| Compound | Space group | Case | Method | Remark | Result |
|---|---|---|---|---|---|
| a-InGaZnO4 model prepared by cooling at 3 K/ps | - | In atom (with a share of the trapped electrons; neighbours O at 2.09, 2.18, 2.24 and 2.26 Å; nearest metal Zn at 2.82 Å; 4.88 Å from the defect) at interstitial H (charge -1; as a hydroxyl; nearest metals Ga at 2.4 Å, Ga at 2.5 Å, Zn at 2.5 Å, Ga at 2.8 Å and In at 2.8 Å) | HSE06 ΔSCF on r2SCAN geometries | not checked against measurements; a learned potential made the glass; the structure isn't a minimum in HSE06; metals trap two of the electrons, and in HSE06 such forms are almost never as stable as charge +1; includes a lasting rearrangement of the glass; without the cell's charged background, about 0.2 eV higher per unit of positive charge | ΔE_B(In 3d) with respect to the pristine-film In average -0.08 eV |
| the gas-phase ion-pair formation e⁻ + SiF3(OtBu) → SiF3⁻ + OtBu⁺ (rearranged) + e⁻ | - | - | r2SCAN-D4//ωB97X-D3(BJ) | not checked against measurements | thermodynamic threshold (T = 0 K) 8.96 eV |
| (0001) facet of hexagonal wurtzite ZnO hydroxylated to 5.6 bridging OH sites per nm² | - | band of the symmetric Mo-O stretch of O bonded to Mo and Zn (mixed with the skeletal bend at Zn bonded to four O; one mode per cell) at the reacting site after the step O-H* + MoO2Cl2 → O-MoO2Cl* + HCl, 1.1 nm² surface cell | DFT (PBEsol) | not checked against measurements; the slab has an unscreened polarization field; the product may have lower forms | infrared intensity per cell for polarization perpendicular to the surface 40 km/mol |
| Sn_5 cluster on low-cristobalite SiO2(101) with 4.9 single silanol groups per square nanometre | - | adsorbed without reacting with the surface | r2SCAN+rVV10 | this method missed its lab check; the flat form isn't level | energy of the heaped or upright form less the flat-lying form -0.48 eV |
| bare (100)-oriented Si surface reconstructed into a p(2×2) pattern of tilted dimers | - | reaction Si2H6 → SiH3* + SiH3*, cell footprint 1.18 nm², gas pressure set to 10 Pa | transition-state theory on rev-vdW-DF2//r2SCAN+rVV10 | this method missed its lab check on sticking probabilities; a lower path may exist; an approximate top, which may be no true saddle | base-10 logarithm of the unimolecular rate constant from the adsorbed state in s⁻¹ at 250 °C 6.5 |
| H-precovered GaN(0001), reaction site excepted | - | reaction AlCl3(g) + NH2* → NH(AlCl2)* + HCl(g) (exchange with a surface group; the two bonds swap partners) at a surface Ga atom, H coverage of 3/4 monolayer, adjacent Ga-H group, surface supercell of 1.05 nm² | r2SCAN+rVV10 | not checked against measurements; no saddle was found; the surface rearranged as it relaxed | E_a (relative to the adsorbed state) 2.26 eV; overall reaction barrier, maximum energy rise from any state to a subsequent state, including product desorption 2.26 eV |
| gaseous CH2I2⁻ | - | doublet, in loosely held pieces, anion of: diiodomethane | ωB97X-D3(BJ) | - | lowest Hirshfeld spin population on a single I atom 0.00; highest I Hirshfeld spin population 0.16 |
| amorphous oxide with a metal composition of In:Ga:Zn = 3:1:2 | - | O atom (bonded to 1 In and 3 Zn; 3.39 Å from the defect) at interstitial H (charge +1; as a hydroxyl; nearest metals In at 2.5 Å, Zn at 2.5 Å, Zn at 2.5 Å, Ga at 2.7 Å and Ga at 3.0 Å) | r2SCAN meta-GGA | such values missed their lab check; a learned potential made the glass | ¹⁷O quadrupolar coupling constant C_Q 2.61 MHz; asymmetry parameter η of the electric field gradient tensor 0.50 |
| Cl-terminated Ge(100)-(2×1) (one Cl per dimer atom) | - | etch step (*Ge)2(*GeCl)GeCl + Br2(g) → (*Ge)2GeBrCl + *GeBrCl (Br2 breaking the Ge-Ge dimer bond), cell area 1.28 nm² | transition-state theory on r2SCAN+rVV10 | this method missed its lab check on barriers; a lower path may exist | log base 10 of the number of barrier crossings per second per open site from the gas at 25 °C and 1 Torr -2.0; log base 10 of the number of barrier crossings per second per open site from the gas at 250 °C and 1 Torr -0.3; log base 10 of the number of barrier crossings per second per open site from the gas at 600 °C and 1 Torr 0.7; log10 of the elementary-step rate constant in s⁻¹ from the adsorbed state at T = 25 °C 5.3; log10 of the elementary-step rate constant in s⁻¹ from the adsorbed state at T = 250 °C 8.1 |
| interstitial H atom beneath the Rh(111) surface | - | energetically most favourable site up to 2.15 Å into the slab, at 1.8 H atoms per square nanometre | BEEF-vdW on rescaled rev-vdW-DF2 geometries | the same calculation in rev-vdW-DF2 missed its lab check on pure metals | absorption energy of H relative to ½ H2(g) (negative = exothermic) 0.37 eV; energy relative to adsorbed H 0.69 eV |
| AlClI(ads) → AlI(ads) + Cl(ads) on Al-terminated γ-TiAl(110) | - | - | r2SCAN+rVV10//rev-vdW-DF2 | this method puts whole depositions too far uphill; the slab's lower magnetic state isn't used | ΔE_rxn (species adsorbed separately) 0.29 eV |
| gaseous SiBr2I2 | - | name: dibromodiiodosilane | PBE0-D3(BJ)//ωB97X-D3(BJ) | - | vertical ionization energy 9.32 eV |
| rock salt YBi | - | r2SCAN-optimized geometry | HSE06 hybrid DFT | without dispersion, so weakly bound layers or chains may lie too far apart | ⟨v_F⟩ 7.48 ×10⁵ m/s |
| electron-induced heterolysis of gas-phase Al(NH3) into the Al anion and the NH3 cation | - | - | PBE0-D3(BJ)//ωB97X-D3(BJ) | not checked against measurements; a structure keeps a stray imaginary mode | thermodynamic threshold (T = 0 K) 10.08 eV |
| the reaction CoH(PF3)4(g) + AlI3(g) → CoAl(s) + 4 PF3(g) + 1/2 H2(g) + 3/2 I2(g) | - | - | r2SCAN+rVV10//rev-vdW-DF2 | this method missed its lab check, putting depositions too far uphill | electronic energy change of the reaction, ΔE 4.76 eV; reaction free energy ΔG(T = 200 °C, p_i = 1 bar for each gas) 1.67 eV; reaction free energy ΔG(T = 300 °C, p_i = 1 bar for each gas) 1.09 eV; reaction free energy ΔG(T = 400 °C, p_i = 1 bar for each gas) 0.52 eV |
| Al(N(CH3)2)2(Me-amd) on Al/Sc-terminated Al3Sc(111) | - | Me-amd: N,N'-dimethylacetamidinate | rev-vdW-DF2 | - | ΔZPE of adsorption 0.07 eV; adsorbate net charge from Bader charge analysis -0.34 e; change in work function due to adsorption of one adsorbate per 2.03 nm² -1.20 eV; upper end of the adsorbate's harmonic vibrational spectrum 3061 1/cm |
| monoclinic ZrO2 | - | Hg replacing Zr (Hg_Zr), total magnetic moment 1 μB for q = -3 and 0 μB for q = -4 | DD-r2SCAN | one charge is never the lowest (negative U); it has rearranged away from the named sites | charge-state transition level (3-/4-) referenced to the VBM 4.13 eV; charge-state transition level (3-/4-) under the CBM 1.88 eV |
| dissociative electron capture by gaseous TiH2Cl to give TiH2 + Cl⁻ | - | - | ωB97M-V//ωB97X-D3(BJ) | not checked against measurements | thermodynamic threshold (T = 0 K) 1.07 eV |
| HfRe2 | P63/mmc | r2SCAN structure | HSE06 + Boltzmann transport with a constant relaxation time | the same calculation in r2SCAN missed its lab check on Hall coefficients for a constant mean free path | initial slope dρ_H/dB of the ordinary Hall resistivity for B ∥ a at 295 K (negative if electron-like) -1.29 ×10⁻¹⁰ m³/C; initial slope dρ_H/dB of the ordinary Hall resistivity at 295 K for B ∥ c (negative if electron-like) 5.35 ×10⁻¹⁰ m³/C; ordinary ⟨R_H⟩ (295 K, B → 0, orientation average) 0.924 ×10⁻¹⁰ m³/C |
| amorphous In-Ga-Zn oxide (In:Ga:Zn = 10:1:1) | - | In atom (with a share of the trapped electrons; neighbours O at 2.05, 2.15 and 2.28 Å; nearest metal In at 2.88 Å; 1.3 Å from the defect) at an O vacancy (charge 0; the missing O was bonded to 3 In; nearest metals In at 1.3 Å, In at 1.9 Å, In at 2.5 Å, In at 3.6 Å and In at 3.6 Å) | r2SCAN ΔSCF | not checked against measurements; a learned potential made the glass; includes a lasting rearrangement of the glass | ΔE_B(In 3d) with respect to the pristine-film In average -0.14 eV |
| amorphous oxide with a metal composition of In:Ga:Zn = 3:1:1 | - | O atom (bonded to 2 In and 1 Ga; 3.00 Å from the defect) at an O vacancy (charge +2; the missing O was bonded to 3 In; nearest metals In at 2.6 Å, In at 2.6 Å, In at 2.7 Å, In at 3.1 Å and In at 3.5 Å) | LAK on r2SCAN geometries | such values missed their lab check; a learned potential made the glass | ¹⁷O quadrupolar coupling constant C_Q 4.17 MHz |
| aqueous cleavage of the Al-O bond of [Al(OH)3-OSi(OH)3]⁻ (a cluster model of a silicate of Al) by acid hydrolysis with H3O⁺ | - | 3 more waters included explicitly, 1 mol dm⁻³ etchant, proceeds by hydrolysis | ωB97M-V/C-PCM//B3LYP-D4 | this method missed its lab check; the metal has fewer neighbors than in many solids, so may react far more easily than its film; the metal may hold too few waters; ωB97M-V's barriers on metals are below measured ones; forms with a further bridge, which can be much lower, were left out | Δ‡G at 25 °C (greatest increase from the reactants or any preceding local minimum) 44.0 kJ/mol; common logarithm of the transition-state theory (TST) rate per bond per second in 1 molar etchant at 25 °C 5.1 |
| first intermediate in the aqueous cleavage of the Si-Si bond of Si(OH)2-Si on an edge of a ten-atom cage cut from silicon and capped with H, as on a (100) face (a cluster model of silicon) by HF2⁻ | - | 3 further explicit waters, etchant at 1 mol/L, associative path; at this point: adduct | ωB97M-V/SMD//B3LYP-D4 | - | bond order (Wiberg) of the Si–Si linkage to the departing fragment 0.74; central Si atomic charge (IAO) 1.30 e; partial charge on the leaving silicon from intrinsic atomic orbital analysis -0.11 e; new-bond Si–F Wiberg index 0.39 |
| gaseous Si(OH)2(OMe) | - | name: dihydroxo(methoxo)silicon | PBE0-D3(BJ)//ωB97X-D3(BJ) | not checked against measurements | vertical ionization energy 8.04 eV; ionization energy (adiabatic) 6.57 eV; vertical electron affinity 0.50 eV; adiabatic EA 1.24 eV; vertical detachment energy of the anion 2.06 eV |
| the gas-phase dissociative ionization e⁻ + Hf(iPr)(OMe)3 → Hf(iPr)(OMe)2⁺ (rearranged) + OCH3 + 2 e⁻ | - | - | B2GP-PLYP-D3(BJ)//ωB97X-D3(BJ) | not checked against measurements | thermodynamic threshold (T = 0 K) 10.91 eV |
| gaseous ReO2 | - | name: rhenium dioxide | ωB97M-V//ωB97X-D3(BJ) | not checked against measurements | vertical electron affinity 2.59 eV; adiabatic EA 2.61 eV; vertical detachment energy of the anion 2.67 eV |
| lanthanum rhodium germanide (LaRh6Ge4) | #187 | r2SCAN-optimized geometry | HSE06 hybrid DFT | - | ⟨v_F⟩ 5.48 ×10⁵ m/s |
| w-AlN | - | H replacing N (H_N) | r2SCAN with HSE06 band edges | such peaks were too low in GaN | luminescence peak if a centre of charge 0 captures a hole radiatively 1.45 eV |
| SiH2F2* dissociation to SiHF2* + H* over the hexagonal MoSi2(10-11) surface with Si termination | - | - | rev-vdW-DF2 | the saddle is mainly another motion than the bond's breaking | Si-H bond length in the transition state (breaking bond) 1.51 Å; magnitude of the TS imaginary frequency with the slab atoms held fixed 46 1/cm; net adsorbate charge at the transition state from Bader analysis -0.06 e; change in forward activation energy on including zero-point energy -0.02 eV |
| [1-210]-tilt (20-27) symmetric grain boundary in hexagonal close-packed ruthenium | - | - | DFT (PBEsol) | not checked against measurements; a lower structure may exist; the work of separation may be too high; may not be converged; the cut leaves faces that lie above the crystal's plain ones | interfacial work of separation 5.67 J m⁻² |
| gas-phase reaction AlH2Cl → AlCl + H2 | - | - | transition-state theory on r2SCAN-D4//PBE0-D3(BJ) with Lindemann falloff | the same calculation in ωB97M-V missed its lab check on main-group rates; the program warned about an electronic state | log10 k (s⁻¹) at 300 °C in 100 Pa N2 -15.4 |
| SiO2 on the polar planes of SiC (4H polytype) | - | Si atom (bonded to 4 O at 1.61 to 1.62 Å; 4.2 Å from the defect's centre; 5.1 Å into the amorphous SiO2 from the interface at the C face (000-1) of 4H-SiC) at interstitial H (charge +1; 3.8 Å into the amorphous SiO2 from the interface at the Si face (0001) of 4H-SiC) in a stack | HSE06 hybrid DFT | one small model of the interface; a bond of the stack has broken | ground-state intrinsic atomic orbital (IAO) charge on the silicon atom 1.87 e |